Computed values

Crystal	Case	Method	Shortest Rh-Rh distance within the cluster [Å]	Shortest distance to a surface O atom [Å]	Net Bader charge on the cluster [e]	Net Hirshfeld spin moment on the cluster [μB]	Adhesion energy against the free cluster frozen in this shape (positive if bound) [eV]
a 5-atom Rh cluster on bare hexagonal La2O3(0001)	lowest flat-lying form	r²SCAN+rVV10	2.44	2.04	-0.13	6.7	6.86